elementary step MoI₃* + * → MoI₂* + I* on Mo(321) by harmonic transition-state theory on rev-vdW-DF2 (remark: this method missed its lab check on barriers) -> log10 of the backward rate constant in s⁻¹ (300 °C, per site at unit coverages) 9.9